[r²SCAN+rVV10] CuGaGe2P4 (Pc): shear modulus = 60 GPa, Young's modulus = 149 GPa
[r2SCAN meta-GGA] MgOZr3 (Cmcm): shear modulus = 67 GPa, Young's modulus = 167 GPa
[r²SCAN+rVV10] Cu3Na3S2Se (Cmcm): shear modulus = 11 GPa, Young's modulus = 29 GPa
[r²SCAN+rVV10] BrIn4S5Tl (Pmn21): shear modulus = 21 GPa, Young's modulus = 54 GPa